Calculations on In₀.₅₆₂₅Al₀.₁₂₅Ga₀.₃₁₂₅P/Al₀.₃₁₂₅Ga₀.₆₈₇₅As₀.₁₈₇₅P₀.₈₁₂₅ on a (110) GaP₀.₈₁₂₅Sb₀.₁₈₇₅ substrate with HSE06 with spin–orbit coupling yield a conduction band offset ΔEc (positive if lower in In₀.₅₆₂₅Al₀.₁₂₅Ga₀.₃₁₂₅P) of 0.150 eV, a valence band offset ΔEv (positive if lower in Al₀.₃₁₂₅Ga₀.₆₈₇₅As₀.₁₈₇₅P₀.₈₁₂₅) of 0.129 eV, a computed band gap of In₀.₅₆₂₅Al₀.₁₂₅Ga₀.₃₁₂₅P of 1.80 eV and a computed band gap of Al₀.₃₁₂₅Ga₀.₆₈₇₅As₀.₁₈₇₅P₀.₈₁₂₅ of 2.08 eV.
Calculations on Cu₃VS₄(100) [P4̄3m] with a Cu(100) [Fm3̄m] overlayer with r²SCAN+rVV10 (remark: this method failed a lab check: work of separation) yield a work of separation (WoS) of 1.15 J m-2.
With r²SCAN+rVV10, we obtain for SmSF(001) [P4/nmm] with an AlInAs₂(001) [P4̄m2] [zincblende (100)] overlayer a work of separation (WoS) of 0.327 J m-2, a shortest interatomic distance across the interface of 2.80 angstrom and a dipole-induced potential shift at the interface of 0.0678 eV.
With r²SCAN+rVV10 with HSE06 band edges, we obtain for a SrAgP(101̄2) [P6₃/mmc]/NaN₃(011̄2) [R3̄m] stack a valence band offset ΔEv (positive if lower in NaN₃) of 3.37 eV and a conduction band offset ΔEc (positive if lower in NaN₃) of -0.920 eV.
Calculations on a MgO(100) [Fm3̄m]/ZnTe(110) [F4̄3m] stack with r²SCAN+rVV10 with HSE06 band edges yield a valence band offset ΔEv (positive if lower in ZnTe) of -1.14 eV and a conduction band offset ΔEc (positive if lower in ZnTe) of 3.52 eV.
Calculations on Pb(111) on HfO2(101) (tetragonal zirconia structure) with r²SCAN+rVV10 with HSE06 band edges yield an electron Schottky barrier of 1.91 eV.
With r²SCAN+rVV10, we obtain for CuGaSe₂(110) [I4̄2d] with a Ga₂Te₅(101) [I4/m] overlayer a work of separation (WoS) of 0.726 J m-2, a shortest interatomic distance across the interface of 2.44 angstrom and a dipole-induced potential shift at the interface of -0.208 eV.
With r²SCAN+rVV10 with HSE06 band edges, we obtain for P4/nmm BiOBr(001) on P63/m PrBr3(10-11) (remark: 4f levels left out) a valence band offset ΔEv (positive if lower in PrBr₃) of -0.532 eV and a conduction band offset ΔEc (positive if lower in PrBr₃) of -2.05 eV.